Computed values

transition-state theory on r²SCAN+rVV10 gives the reaction [CH3S]* + MoCl5 → Cl* + [CH3S]MoCl4 at a full inhibitor layer of methanethiol (bound by MeSH → CH3S* + ½ H2; 7.8 per nm²) on clean Mo(110) surface (10 Pa gas pressure, 1.54 nm² cell) (remark: not checked against measurements; each molecule is taken to wait as the bound ion; from a constrained structure, not a true saddle; with estimated vibrations) a log10 of the reactive sticking coefficient at 400 °C of -0.1.

transition-state theory on rev-vdW-DF2//r²SCAN+rVV10 predicts that the reaction Ru(EtCp)(dmpd) → Ru(dmpd)* + EtCp* (Ru(EtCp)(dmpd) = (2,4-dimethylpentadienyl)(ethylcyclopentadienyl)ruthenium) at a full inhibitor layer of pyridine (bound by pyridine → C5H4N* + ½ H2; 4.5 per nm²), less one molecule per cell, on TiN(100) (clean surface) (10 Pa gas pressure, 1.78 nm² cell) (remark: not checked against measurements; from a constrained structure, not a true saddle; with estimated vibrations) has a log10 of the reactive sticking coefficient at 250 °C of -61.6.